First-principles data

Within r2SCAN+rVV10, a lone iridium (Ir) atom on free-standing monolayer h-BN with an isolated B vacancy, lattice stretched 4% in both in-plane directions (adsorbed state, 71-atom supercell of the sheet) is found to have an E_HOMO vs. vacuum level on the side with the atom of -5.19 eV and a LUMO energy relative to the vacuum level on the atom's side of -2.88 eV.